## Li2NiTi4O20P4 [P-1]
r2SCAN+U results
formation enthalpy: -2.80 eV per atom

## reidite (ZrSiO4) [I41/a]
r2SCAN+rVV10 results
formation enthalpy: -3.42 eV per atom
observed: ZrSiO4 (zircon, I41/amd): formation enthalpy = -2033.4 kJ/mol (298 K)